Computed values

1. Cs$_2$AgF$_4$ in Cmce, No. 64: optB86b-vdW spin magnetic moment of Ag 0.43 μB